First-principles data

PBE+D3(BJ) run on Ge2AsP (Cm, no. 8), nanosheet, 2 layers (remark: doubtful) finished: electron affinity = 3.91 eV